Computed values

(001) silicon with a nitrided SiO2 dielectric, Si dangling bond (backed by three Si) (charge 0; spin moment 1 μB; 1.4 Å into the Si from the interface; nearest its centre are Si at 0.0 Å, Si at 2.3 Å and Si at 2.3 Å) in a stack by PBEsol on HSE06 geometries (remark: atoms' shifts narrowly missed their lab check; one small model of the interface) → defect-induced initial-state Si 2p CLS of a single atom at 0.0 Å from the centre of the defect 0.19 eV, change in Si 2p binding energy on introducing the defect (initial-state model, 2-atom average at 2.3 Å from the defect centre) 0.06 eV, defect-induced initial-state Si 2p CLS of a single atom at 2.4 Å from the centre of the defect 0.00 eV, change in Si 2p binding energy on introducing the defect (initial-state model, 2-atom average at 3.5 Å from the defect centre) 0.04 eV, defect-induced initial-state N 1s CLS of a single atom at 3.5 Å from the centre of the defect -0.02 eV, defect-induced initial-state O 1s CLS of a single atom at 3.6 Å from the centre of the defect -0.01 eV
SiO2 on 4H-SiC(11-20), Si dangling bond (backed by three C) (charge 0; spin moment 1 μB; 0.8 Å into the 4H-SiC from the interface; nearest its centre are Si at 0.0 Å, C at 1.8 Å and C at 1.9 Å) in a stack by PBEsol on HSE06 geometries (remark: atoms' shifts narrowly missed their lab check; one small model of the interface) → change in Si 2p binding energy on introducing the defect (initial-state model, 2-atom average at 3.0 Å from the defect centre) 0.01 eV, change in Si 2p binding energy on introducing the defect (initial-state model, 3-atom average at 3.1 Å from the defect centre) 0.01 eV, defect-induced initial-state Si 2p CLS of a single atom at 3.2 Å from the centre of the defect 0.01 eV, defect-induced initial-state C 1s CLS of a single atom at 3.2 Å from the centre of the defect -0.01 eV, change in C 1s binding energy on introducing the defect (initial-state model, 2-atom average at 3.5 Å from the defect centre) 0.01 eV, defect-induced initial-state O 1s CLS of a single atom at 3.5 Å from the centre of the defect 0.01 eV